Relaxed structures from a DFT study of interstitial Cu at the In core of the perfect 60° dislocation in InP (F-43m)

They can include metastable forms and reference structures, such as a clean host or a free molecule. Learned potentials proposed many of the starting structures, and made any amorphous part.

The defect in the dipole's cell (CuIn288P288, charge -1), relaxed in r2SCAN:
577
Lattice="19.6787 -20.5315 -0.9592 23.5939 20.5315 0.4259 0 0 16.707" pbc="T T T"
P 25.699 -0.471 -0.311
P 23.873 -3.853 -0.053
In 19.031 -2.965 -0.066
P 16.693 -3.875 0.04
P 31.554 -3.545 0.03
In 26.272 -2.988 -0.031
P 21.688 -7.258 0.125
P 29.08 -7.181 0.129
In 24.092 -6.411 0.093
P 21.534 -17.53 0.217
In 23.988 -16.654 0.208
P 24.143 -14.086 0.227
In 26.588 -13.25 0.23
P 26.639 -10.665 0.191
In 21.767 -9.816 0.202
In 29.075 -9.792 0.211
In 16.895 -6.412 0.208
In 31.508 -6.19 0.167
P 11.418 -0.627 0.234
In 16.825 -16.673 0.272
P 16.953 -14.119 0.341
In 19.347 -13.238 0.266
P 19.369 -10.683 0.264
In 34.284 -2.877 0.326
In 14.617 -9.841 0.402
P 14.541 -7.313 0.411
P 12.239 -10.703 0.54
In 12.053 -3.081 0.451
In 9.816 -6.614 0.643
P 42.179 -0.462 0.596
In 37.553 0.44 0.599
P 35.105 -0.411 0.676
P 7.404 -7.334 0.77
P 9.794 -4.125 0.8
P 38.024 2.97 0.772
In 5.355 -2.931 0.934
In 35.857 7.313 0.897
In 33.45 4.084 0.959
P 33.44 6.589 1.01
P 6.051 -0.448 1.145
In 1.348 0.467 1.114
P 31.089 3.221 1.104
In 31.01 10.68 1.11
In 8.577 0.393 1.163
P 9.221 2.906 1.195
In 28.672 7.324 1.173
P 28.62 9.854 1.21
In 11.799 3.622 1.28
P 11.776 6.268 1.256
P 26.31 6.426 1.317
In 14.189 7.232 1.321
P 14.206 9.846 1.255
P 21.482 9.821 1.348
In 16.64 10.71 1.323
In 23.881 10.695 1.315
P 16.71 13.292 1.309
In 26.343 14.147 1.304
P 16.853 2.969 1.447
In 26.451 3.883 1.378
P 19.112 6.403 1.388
In 21.517 7.26 1.379
P 23.948 13.251 1.352
In 19.163 14.107 1.373
P 26.546 16.697 1.399
P 14.915 -0.545 1.468
P 24.104 2.97 1.487
In 19.26 3.839 1.481
P 19.435 16.665 1.456
In 21.881 17.552 1.45
In 17.253 0.417 1.635
P 22.135 -0.453 1.739
P 29.315 -0.409 1.731
In 24.498 0.436 1.744
In 31.463 0.833 1.837
P 20.251 -3.846 2.045
In 22.628 -2.981 2.009
P 27.663 -3.792 2.058
In 15.485 -2.996 2.107
In 30.121 -2.888 2.078
P 25.362 -7.237 2.188
In 20.47 -6.396 2.207
In 27.786 -6.368 2.2
In 20.368 -16.657 2.309
P 20.528 -14.097 2.349
In 22.943 -13.227 2.315
P 22.987 -10.661 2.29
P 30.276 -10.709 2.315
In 25.409 -9.81 2.271
P 18.094 -7.273 2.297
P 32.72 -7.138 2.288
P 17.951 -17.563 2.353
In 15.803 -13.233 2.44
In 18.181 -9.82 2.356
In 35.198 -6.365 2.444
P 15.8 -10.694 2.477
In 13.351 -6.475 2.512
P 13.209 -3.955 2.519
P 35.383 -3.788 2.492
In 11.042 -9.904 2.645
In 37.909 -2.985 2.567
P 11.006 -7.397 2.715
P 38.602 -0.482 2.702
In 41.047 0.435 2.685
In 34.055 0.666 2.755
In 6.279 -6.442 2.876
In 8.768 -3.169 2.918
In 36.951 3.919 2.871
P 6.37 -3.907 3.003
P 34.561 3.153 3.008
P 37.011 6.449 2.966
In 32.254 7.378 3.117
P 2.475 -0.432 3.196
In 4.936 0.466 3.229
In 29.921 4.041 3.211
P 32.213 9.89 3.185
P 9.523 -0.728 3.281
P 5.492 2.997 3.254
In 7.999 3.806 3.279
P 8.109 6.391 3.283
P 29.867 6.553 3.267
In 10.572 7.203 3.331
In 27.448 10.712 3.313
In 13.001 10.772 3.325
In 13.554 0.27 3.432
P 13.139 2.853 3.391
P 15.45 6.386 3.427
In 25.115 7.282 3.41
P 17.854 9.831 3.419
P 25.065 9.832 3.398
In 20.278 10.676 3.439
P 27.479 13.252 3.378
In 22.776 14.115 3.449
P 27.645 3.015 3.476
In 15.552 3.799 3.504
P 22.732 6.405 3.472
In 17.871 7.255 3.466
P 20.359 13.24 3.458
P 23.022 16.67 3.532
In 25.44 17.587 3.503
P 20.511 2.982 3.59
In 22.894 3.851 3.561
P 25.768 -0.455 3.848
P 18.525 -0.446 3.768
In 20.895 0.438 3.789
In 28.101 0.507 3.794
P 23.918 -3.836 4.109
In 19.022 -2.965 4.107
In 26.334 -2.979 4.112
P 16.687 -3.877 4.214
P 21.701 -7.249 4.299
P 29.083 -7.175 4.307
In 24.106 -6.396 4.264
P 31.562 -3.553 4.254
P 21.532 -17.53 4.39
In 16.815 -16.677 4.448
In 23.986 -16.652 4.382
P 24.143 -14.084 4.402
In 19.346 -13.237 4.442
In 26.588 -13.247 4.406
P 19.374 -10.68 4.439
P 26.641 -10.66 4.367
In 21.773 -9.81 4.377
In 29.076 -9.787 4.39
In 16.893 -6.414 4.384
In 31.515 -6.206 4.36
P 11.418 -0.625 4.412
P 16.951 -14.121 4.517
In 14.615 -9.845 4.577
P 14.539 -7.316 4.586
In 12.054 -3.079 4.63
In 34.197 -2.879 4.583
P 12.237 -10.71 4.715
In 9.817 -6.611 4.821
P 42.178 -0.469 4.757
P 34.996 -0.396 4.836
In 37.48 0.441 4.781
P 7.404 -7.329 4.948
P 38.01 2.964 4.947
P 9.795 -4.123 4.978
In 5.358 -2.933 5.113
In 33.455 4.059 5.117
In 35.855 7.304 5.069
P 33.44 6.568 5.183
P 6.053 -0.449 5.322
In 8.579 0.393 5.341
In 1.348 0.466 5.283
P 31.104 3.169 5.278
In 31.01 10.687 5.289
P 9.221 2.907 5.372
P 11.775 6.269 5.432
In 28.663 7.343 5.371
P 14.203 9.847 5.431
P 28.617 9.869 5.397
In 11.799 3.622 5.457
P 26.31 6.421 5.496
In 14.188 7.232 5.498
P 21.481 9.821 5.528
In 16.64 10.695 5.505
In 23.881 10.694 5.494
P 16.715 13.277 5.505
P 23.947 13.25 5.531
In 19.165 14.103 5.548
In 26.343 14.143 5.48
P 14.913 -0.546 5.645
P 16.853 2.969 5.624
In 26.454 3.876 5.563
P 19.11 6.408 5.567
In 21.517 7.261 5.558
P 19.398 16.665 5.618
P 26.55 16.693 5.579
In 21.859 17.548 5.62
P 24.107 2.967 5.661
In 19.259 3.842 5.659
In 17.251 0.418 5.814
P 22.154 -0.449 5.902
P 29.326 -0.413 5.928
In 24.524 0.434 5.899
P 20.25 -3.844 6.208
P 27.662 -3.792 6.234
In 22.626 -2.98 6.158
In 15.485 -2.996 6.285
In 30.12 -2.894 6.299
In 31.438 0.849 6.255
In 25.409 -9.81 6.449
P 25.362 -7.236 6.364
In 20.471 -6.394 6.378
In 27.786 -6.368 6.379
P 17.951 -17.563 6.526
In 20.368 -16.656 6.482
P 20.528 -14.096 6.524
In 22.944 -13.227 6.49
P 22.987 -10.661 6.467
P 30.275 -10.71 6.492
In 18.182 -9.818 6.531
P 18.095 -7.272 6.471
P 32.72 -7.141 6.481
In 15.805 -13.231 6.616
In 35.197 -6.368 6.638
P 15.801 -10.692 6.653
In 13.351 -6.476 6.688
P 13.21 -3.956 6.697
P 35.376 -3.789 6.695
In 11.042 -9.907 6.819
In 37.905 -2.989 6.755
P 38.611 -0.485 6.843
In 41.054 0.435 6.842
P 11.005 -7.399 6.891
In 34.092 0.683 6.992
In 6.279 -6.442 7.056
In 8.77 -3.17 7.096
In 36.961 3.926 7.05
P 37.013 6.454 7.143
P 6.372 -3.908 7.182
P 34.569 3.171 7.186
In 32.254 7.375 7.285
P 2.469 -0.432 7.368
In 4.932 0.465 7.404
P 5.491 2.997 7.428
In 29.943 4.021 7.392
P 29.872 6.535 7.445
P 32.212 9.888 7.359
P 9.524 -0.728 7.459
In 7.997 3.806 7.455
P 8.108 6.391 7.458
In 10.572 7.202 7.508
In 27.444 10.717 7.499
In 13.001 10.769 7.506
In 13.553 0.268 7.609
P 13.138 2.852 7.567
P 15.45 6.385 7.602
P 22.732 6.4 7.649
In 17.87 7.258 7.646
In 25.114 7.279 7.589
P 17.851 9.835 7.606
P 25.065 9.829 7.576
In 20.275 10.68 7.616
P 20.354 13.245 7.638
P 27.479 13.256 7.558
In 22.772 14.118 7.626
P 27.656 3.007 7.656
In 15.552 3.798 7.68
In 22.897 3.846 7.739
P 23.008 16.674 7.702
In 25.431 17.587 7.674
P 20.513 2.979 7.765
P 18.533 -0.446 7.941
P 25.752 -0.458 8.022
In 20.907 0.435 7.957
In 28.085 0.493 7.99
In 26.267 -2.99 8.25
P 23.87 -3.849 8.268
In 19.031 -2.965 8.28
In 24.094 -6.407 8.435
P 16.693 -3.875 8.39
P 26.639 -10.664 8.544
P 21.69 -7.255 8.473
P 29.079 -7.181 8.486
In 31.507 -6.196 8.549
P 31.547 -3.548 8.46
P 21.532 -17.53 8.563
In 16.83 -16.671 8.626
In 23.986 -16.654 8.557
P 24.142 -14.086 8.577
In 26.587 -13.25 8.582
In 19.349 -13.236 8.618
P 19.371 -10.681 8.615
In 21.768 -9.814 8.552
In 29.075 -9.793 8.57
In 16.894 -6.413 8.559
P 11.418 -0.627 8.591
P 16.955 -14.117 8.694
In 14.614 -9.844 8.752
P 14.54 -7.315 8.762
In 12.054 -3.081 8.807
In 34.258 -2.902 8.844
P 12.236 -10.709 8.891
P 42.171 -0.463 8.928
In 9.817 -6.614 8.998
P 35.129 -0.421 8.988
In 37.579 0.444 8.956
P 7.404 -7.335 9.125
P 38.028 2.975 9.124
P 9.796 -4.125 9.156
In 35.852 7.306 9.245
In 5.355 -2.931 9.287
In 33.435 4.073 9.282
P 33.434 6.578 9.359
P 6.05 -0.448 9.497
In 8.576 0.392 9.517
In 1.343 0.466 9.456
P 9.22 2.905 9.547
P 31.113 3.111 9.463
In 31.01 10.68 9.467
In 11.798 3.621 9.633
P 11.776 6.266 9.608
In 28.668 7.328 9.552
P 14.206 9.842 9.607
P 28.619 9.857 9.573
In 26.46 3.87 9.742
P 19.11 6.403 9.741
P 26.311 6.416 9.673
In 14.189 7.228 9.674
In 21.516 7.26 9.733
P 21.481 9.821 9.702
In 16.636 10.715 9.69
In 23.88 10.695 9.669
P 16.701 13.301 9.709
P 23.947 13.251 9.704
In 19.155 14.113 9.728
In 26.341 14.149 9.657
P 14.916 -0.548 9.821
P 16.853 2.967 9.8
P 24.11 2.964 9.839
In 19.26 3.837 9.833
P 19.398 16.674 9.803
P 26.546 16.698 9.751
In 21.856 17.553 9.798
In 17.254 0.415 9.987
P 22.149 -0.453 10.08
P 29.344 -0.407 10.106
In 24.518 0.429 10.081
In 22.628 -2.983 10.343
In 31.572 0.723 10.306
P 20.25 -3.845 10.389
P 27.519 -3.835 10.371
In 29.919 -2.943 10.394
P 25.335 -7.258 10.538
In 27.756 -6.402 10.548
In 15.488 -2.998 10.461
P 22.976 -10.67 10.642
In 25.396 -9.828 10.624
P 18.094 -7.27 10.648
P 32.738 -7.147 10.646
In 20.471 -6.395 10.556
P 17.959 -17.562 10.705
In 20.373 -16.658 10.659
P 20.526 -14.099 10.7
In 22.941 -13.235 10.666
P 30.277 -10.715 10.67
In 18.183 -9.816 10.708
In 15.812 -13.222 10.793
P 15.801 -10.686 10.83
In 35.2 -6.273 10.847
In 13.351 -6.478 10.865
P 13.212 -3.958 10.873
In 37.866 -2.99 10.933
In 11.04 -9.911 10.997
P 35.332 -3.706 11.025
P 38.639 -0.492 11.044
In 41.067 0.434 11.029
P 11.005 -7.402 11.068
In 34.284 0.734 11.097
In 6.279 -6.442 11.231
In 36.978 3.944 11.226
In 8.768 -3.17 11.272
P 37.018 6.468 11.32
P 6.369 -3.907 11.357
P 34.573 3.226 11.354
P 2.466 -0.429 11.543
In 32.246 7.365 11.469
P 32.211 9.879 11.538
P 9.522 -0.728 11.636
In 4.929 0.465 11.579
P 5.489 2.996 11.604
In 7.997 3.803 11.63
In 29.955 3.982 11.572
P 8.108 6.387 11.634
P 29.872 6.506 11.621
P 13.138 2.851 11.744
In 10.572 7.199 11.683
In 27.444 10.717 11.671
In 13.007 10.768 11.679
P 27.477 13.257 11.732
In 13.554 0.268 11.785
P 27.655 2.996 11.835
P 15.449 6.384 11.78
P 22.731 6.4 11.824
In 17.871 7.254 11.819
In 25.112 7.279 11.763
P 17.856 9.829 11.776
P 25.064 9.83 11.751
In 20.277 10.682 11.791
P 20.359 13.245 11.808
In 22.775 14.12 11.799
In 25.433 17.59 11.85
P 20.511 2.977 11.94
In 15.552 3.797 11.857
In 22.894 3.845 11.912
P 23.015 16.675 11.873
P 18.529 -0.449 12.118
In 20.902 0.432 12.133
P 25.755 -0.461 12.2
In 28.098 0.482 12.174
P 23.871 -3.851 12.462
P 31.185 -3.715 12.537
In 19.031 -2.968 12.461
In 26.27 -2.989 12.46
In 24.091 -6.41 12.617
P 16.693 -3.877 12.569
P 21.531 -17.533 12.743
In 23.984 -16.661 12.736
P 26.617 -10.689 12.721
In 21.769 -9.814 12.731
In 29.048 -9.829 12.744
P 21.688 -7.255 12.653
P 29.027 -7.233 12.66
In 16.893 -6.415 12.737
In 31.465 -6.313 12.707
In 16.851 -16.651 12.804
P 24.134 -14.096 12.755
In 26.578 -13.268 12.759
In 19.356 -13.23 12.796
P 19.372 -10.676 12.793
In 32.588 -1.529 12.831
P 11.418 -0.628 12.766
P 16.963 -14.102 12.871
In 14.611 -9.848 12.931
P 14.538 -7.318 12.94
In 12.054 -3.081 12.983
Cu 35.087 -2.615 12.987
P 12.233 -10.716 13.069
P 42.182 -0.466 13.114
In 37.621 0.501 13.145
In 9.817 -6.614 13.174
P 35.186 -0.349 13.206
P 7.404 -7.334 13.301
P 9.796 -4.125 13.332
P 38.05 3.017 13.306
In 35.845 7.297 13.426
In 5.354 -2.931 13.464
In 33.428 4.042 13.485
P 33.429 6.553 13.538
In 1.347 0.464 13.638
P 31.125 3.034 13.617
In 31.01 10.681 13.642
P 6.047 -0.446 13.674
In 8.574 0.393 13.693
P 9.219 2.906 13.725
In 28.666 7.332 13.714
P 28.617 9.86 13.745
In 11.798 3.621 13.81
P 11.775 6.267 13.786
P 26.309 6.418 13.846
P 14.207 9.845 13.786
In 23.88 10.697 13.845
In 26.341 14.149 13.833
In 26.45 3.871 13.909
P 19.111 6.403 13.918
In 14.188 7.232 13.852
In 21.516 7.26 13.909
P 21.481 9.822 13.878
In 16.642 10.705 13.858
P 16.729 13.282 13.859
P 23.946 13.254 13.881
In 19.173 14.119 13.901
P 26.545 16.699 13.928
P 14.916 -0.547 13.998
P 16.853 2.967 13.977
P 24.102 2.962 14.014
In 19.26 3.837 14.01
P 19.416 16.676 13.967
In 21.864 17.55 13.97
In 17.255 0.415 14.165
P 22.142 -0.456 14.257
P 29.242 -0.428 14.343
In 24.51 0.427 14.253
In 22.628 -2.984 14.533
In 31.497 0.642 14.518
P 20.25 -3.847 14.572
P 27.522 -3.846 14.609
In 15.488 -2.998 14.639
In 29.921 -2.947 14.65
P 25.332 -7.262 14.721
In 20.47 -6.396 14.737
In 27.753 -6.412 14.737
In 20.375 -16.658 14.84
In 22.941 -13.236 14.846
P 22.974 -10.672 14.822
P 30.278 -10.712 14.845
In 25.394 -9.831 14.804
P 18.093 -7.271 14.827
P 32.741 -7.135 14.824
P 17.961 -17.561 14.884
P 20.526 -14.1 14.879
In 18.182 -9.817 14.886
P 35.431 -3.716 14.929
In 15.809 -13.224 14.971
P 15.801 -10.687 15.008
In 13.35 -6.478 15.042
In 35.218 -6.276 14.954
P 13.211 -3.958 15.05
In 37.926 -3 15.124
In 11.039 -9.911 15.173
P 11.005 -7.402 15.244
P 38.651 -0.493 15.226
In 41.074 0.435 15.213
In 34.164 0.712 15.347
In 6.279 -6.442 15.407
In 8.768 -3.169 15.448
In 36.968 3.94 15.41
P 6.369 -3.907 15.533
P 37.017 6.466 15.5
P 34.571 3.203 15.554
In 32.245 7.364 15.64
P 2.467 -0.429 15.727
In 29.949 3.977 15.686
P 32.21 9.879 15.713
P 9.522 -0.728 15.811
In 4.93 0.465 15.76
P 5.49 2.996 15.784
In 7.997 3.804 15.81
P 8.109 6.388 15.813
P 29.87 6.502 15.776
In 27.445 10.716 15.846
P 13.138 2.852 15.921
In 10.573 7.201 15.862
In 25.113 7.28 15.937
P 25.064 9.831 15.927
In 13.007 10.778 15.858
P 27.478 13.256 15.908
In 13.554 0.269 15.962
P 27.644 3.011 16.006
In 15.552 3.798 16.033
P 15.45 6.385 15.957
P 22.732 6.401 16
In 17.872 7.254 15.997
P 17.856 9.829 15.952
In 20.277 10.682 15.967
P 20.36 13.245 15.989
In 22.776 14.12 15.98
In 25.435 17.59 16.029
P 20.511 2.978 16.119
In 22.894 3.846 16.09
P 23.016 16.676 16.053
P 18.531 -0.447 16.297
In 20.904 0.434 16.314
In 28.014 0.497 16.353
